Ca₂O₈Pt₃ (R3̄m, No. 166), neutral point defect V_Ca, 26-atom cell | DFT-PBE (remark: doubtful: the moment doesn't fit the electron count, so bands are partly filled on this k-mesh) | net spin moment of the cell: 0.966 μB | largest spin moment on one atom: 0.133 μB